{"formula": "KLi₆AsS₂", "sg": "R-3m", "xc": "a learned potential, on a structure that the potential relaxed and DFT didn't", "V_MLIP (MLIP-relaxed geometry, not DFT-relaxed) [Å³ per atom]": 16.36, "MLIP formation energy (MLIP-relaxed structure, no DFT relaxation) [eV per atom]": -1.183, "machine-learned force field energy above the hull of competing phases (MLFF-optimised geometry, not optimised by DFT) [meV per atom]": 48}
{"formula": "Li3CrN3", "sg": "Cmc21", "xc": "a learned potential, on a structure that the potential relaxed and DFT didn't", "V_MLIP (MLIP-relaxed geometry, not DFT-relaxed) [Å³ per atom]": 10.27, "MLIP formation energy (MLIP-relaxed structure, no DFT relaxation) [eV per atom]": -0.530, "machine-learned force field energy above the hull of competing phases (MLFF-optimised geometry, not optimised by DFT) [meV per atom]": 88}